DFT (PBEsol) run on InGa₂AlO₆ [R3], uniaxial strain ε = +0.5% along [11̄00] finished: strain-induced change in total energy = 0.178 meV atom⁻¹, uniaxial stress (+ tensile, − compressive) = 1.275 GPa
DFT (PBEsol) run on SnSi₃CGe₃ [Cm], uniaxial strain ε = -1% along [100] finished: strain-induced change in total energy = 0.965 meV atom⁻¹, uniaxial stress (+ tensile, − compressive) = -1.565 GPa
rigid-ion Morse (force field) run on MgZnSi₂O₆ [R3], uniaxial strain ε = -2.4% along [112̄0] finished: strain-induced change in total energy = 3.697 meV atom⁻¹, uniaxial stress (+ tensile, − compressive) = -5.441 GPa
DFT (PBEsol) run on Ge₅Si₉ [R3m], -4.5% biaxial strain parallel to (0001) finished: strain-induced change in total energy = 57.61 meV atom⁻¹, mean in-plane stress σ∥ (positive = tensile) = -10.19 GPa
PET-OMat-S (machine-learned potential) run on FeGeSi [Cmmm], ε_biax = -3% in the (001) plane, all other strains zero finished: strain-induced change in total energy = 30.67 meV atom⁻¹, mean in-plane stress σ∥ (positive = tensile) = -13.14 GPa
DFT (PBE) run on lead titanium oxide [R3m], uniaxial strain ε = +1% along [0001] finished: strain-induced change in total energy = 0.525 meV atom⁻¹, uniaxial stress (+ tensile, − compressive) = 1.436 GPa
SevenNet-l3i5 (machine-learned potential) run on Hf₃Nb₄C₃N₄ [Cm], uniaxial strain ε = -0.5% along [010] finished: strain-induced change in total energy = 0.275 meV atom⁻¹, uniaxial stress (+ tensile, − compressive) = -1.504 GPa
DFT-LDA run on Zn4WO7 [F-43m], -1% biaxial strain in the (111) plane (remark: doubtful) finished: strain-induced change in total energy = 1.978 meV atom⁻¹
SevenNet-0 (machine-learned potential) run on A15 Ti₃Sb, uniaxial strain ε = -2.4% along [001] finished: strain-induced change in total energy = 3.726 meV atom⁻¹, uniaxial stress (+ tensile, − compressive) = -2.768 GPa
DFT-LDA run on KMgSb [P4/nmm], -1.5% biaxial strain parallel to (001) finished: strain-induced change in total energy = 2.544 meV atom⁻¹, mean in-plane stress σ∥ (positive = tensile) = -0.921 GPa
DFT (r2SCAN) run on Al₂PAs [P3m1], +1.5% [112̄0] uniaxial strain, lateral dimensions fixed finished: strain-induced change in total energy = 2.316 meV atom⁻¹, uniaxial stress (+ tensile, − compressive) = 2.257 GPa
DFT-LDA run on SrCaHf2O6 [I-42m], -2.4% biaxial strain in the (001) plane finished: strain-induced change in total energy = 16.04 meV atom⁻¹, mean in-plane stress σ∥ (positive = tensile) = -8.762 GPa
CHGNet 0.3.0 (machine-learned potential) run on Be₃CdO₄ [Pm], -1.5% biaxial strain parallel to (001) finished: strain-induced change in total energy = 3.118 meV atom⁻¹, mean in-plane stress σ∥ (positive = tensile) = -3.635 GPa
GFN1-xTB (tight binding) run on WMoS₄ [P6̄m2], -1% biaxial strain parallel to (0001) (remark: doubtful: it relaxed to a cell whose proportions differ from the given one's by over 8%) finished: strain-induced change in total energy = 2.367 meV atom⁻¹, mean in-plane stress σ∥ (positive = tensile) = -2.226 GPa
MACE-MPA-0 (machine-learned potential) run on TaSiC2 [Pm], -2% biaxial strain in the (001) plane finished: strain-induced change in total energy = 9.486 meV atom⁻¹, mean in-plane stress σ∥ (positive = tensile) = -6.154 GPa
DFT (PBEsol) run on Li₂TaSbO₆ [R3], under +1.5% shear between [0001] and [112̄0] finished: strain-induced change in total energy = 0.928 meV atom⁻¹, τ = 1.863 GPa
MACE-MPA-0 (machine-learned potential) run on LaIr₃ [R3̄m], uniaxial strain ε = +3% along [11̄00] (remark: doubtful: the cells may differ in a second way, such as a distortion that only some of them made, so their differences needn't come from the stated change) finished: strain-induced change in total energy = 2.953 meV atom⁻¹, uniaxial stress (+ tensile, − compressive) = 3.856 GPa
DFT (r2SCAN) run on NiAs-type PtSb [P63/mmc], -2% biaxial strain in the (0001) plane (remark: doubtful) finished: strain-induced change in total energy = 9.868 meV atom⁻¹
MEAM (force field) run on Co₄Pd [Cmcm], uniaxial strain ε = -3% along [100] finished: strain-induced change in total energy = 11.79 meV atom⁻¹, uniaxial stress (+ tensile, − compressive) = -10.92 GPa
rSCAN run on Ga₃AlN₄ [P4̄3m], uniaxial strain ε = +1% along [111] finished: strain-induced change in total energy = 1.273 meV atom⁻¹, uniaxial stress (+ tensile, − compressive) = 3.929 GPa
DFT-LDA run on CdHgTe₂ [P3m1], +1% biaxial strain parallel to (0001) finished: strain-induced change in total energy = 1.672 meV atom⁻¹, mean in-plane stress σ∥ (positive = tensile) = 0.781 GPa
DFT (PBE) run on PZT 50/50 [I4mm], -0.8% biaxial strain parallel to (001) finished: strain-induced change in total energy = 0.958 meV atom⁻¹, mean in-plane stress σ∥ (positive = tensile) = -1.439 GPa
DFT (PBEsol) run on InAl₂N₃ [Cmc2₁], uniaxial strain ε = +0.75% along [001] finished: strain-induced change in total energy = 0.450 meV atom⁻¹, uniaxial stress (+ tensile, − compressive) = 1.748 GPa
PET-OMat-S (machine-learned potential) run on CoPt₂Cu₂ [R3m], uniaxial strain ε = +1.5% along [112̄0] finished: strain-induced change in total energy = 2.054 meV atom⁻¹, uniaxial stress (+ tensile, − compressive) = 3.180 GPa
MEAM (force field) run on Pd₂Co₃ [R3̄m], ε_biax = +1.6% in the (001) plane, all other strains zero finished: strain-induced change in total energy = 9.645 meV atom⁻¹, mean in-plane stress σ∥ (positive = tensile) = 7.223 GPa
DFT (PBE) run on Li₂TaNbO₆ [R3̄], uniaxial strain ε = +0.75% along [11̄00] finished: strain-induced change in total energy = 0.337 meV atom⁻¹, uniaxial stress (+ tensile, − compressive) = 1.604 GPa
DFT (r2SCAN) run on LaPt₅ [P6/mmm], +1.6% [11̄00] uniaxial strain, lateral dimensions fixed finished: strain-induced change in total energy = 4.063 meV atom⁻¹, uniaxial stress (+ tensile, − compressive) = 4.141 GPa
PET-MAD-S 1.6 (machine-learned potential) run on CuIn3As2Se2 [P-4m2], +1.5% uniaxial strain along [110] finished: strain-induced change in total energy = 0.710 meV atom⁻¹, uniaxial stress (+ tensile, − compressive) = 0.600 GPa
PBE+D3 run on Al₂NP [R3m], uniaxial strain ε = +1% along [112̄0] finished: strain-induced change in total energy = 0.666 meV atom⁻¹, uniaxial stress (+ tensile, − compressive) = 1.500 GPa
rev-vdW-DF2 run on P4S5 [P21/m], +1.5% uniaxial strain along [001] finished: strain-induced change in total energy = 0.257 meV atom⁻¹, uniaxial stress (+ tensile, − compressive) = 0.292 GPa
rigid-ion Morse (force field) run on Mg2SnSiO6 [R3], +3% biaxial strain in the (0001) plane finished: strain-induced change in total energy = 23.02 meV atom⁻¹, mean in-plane stress σ∥ (positive = tensile) = 11.39 GPa
PBE+D3(BJ) run on Ga4TeSe3 [P3m1], +2.4% biaxial strain in the (0001) plane, other dimensions held finished: strain-induced change in total energy = 9.550 meV atom⁻¹, mean in-plane stress σ∥ (positive = tensile) = 2.318 GPa